| compound | system | functional | remark | vertical level above valence band of 4H-SiC (charge -1 to 0) [eV] | relaxation energy after the vertical transition (charge -1 to 0) [eV] | mass-weighted displacement ΔQ between the charge states (0/-1) [amu^½ Å] |
|---|---|---|---|---|---|---|
| regular Si atom (as a self-trapping site) near the interface of SiO2 on the polar faces of 4H-SiC (model 3) | 4H-SiC(0001)/a-SiO₂, Si face, interface 1, 2.6 Å into a-SiO₂, site coordinated by 4 O | HSE06 hybrid DFT | one site in one model; one charge is only metastable; this method missed its lab check | 2.23 | 2.62 | 6.5 |